Computed values

HfRe₂S₃Se₃, atomically thin sheet; SCAN (remark: doubtful: it includes the strain energy of another functional's geometry); energy of mixing from HfSSe and ReSSe as such sheets: -236.4 meV/atom